r2SCAN+rVV10 gives a surface Si atom (bonded to 3 O, and to Cl of the adsorbate; 1.5 Å below the adsorbate-free surface's top heavy atom) beside reacted Si2Cl6 (split into Cl5Si2 (on O) and Cl (on Si)) on dried amorphous SiO<sub>2</sub> substrate with exposed, strained silicon sites and 1.4 × 10¹⁴ free OH groups per cm² (coverage 0.69 × 10¹⁴ cm⁻²) (remark: one small patch, and a learned potential made the glass; the surface is metastable, as it has a lower form; other products may be lower) a shortest Si-O bond distance of 1.61 Å, a longest Si–O bond length of 1.62 Å and a silicon–chlorine bond distance to the adsorbate of 2.03 Å.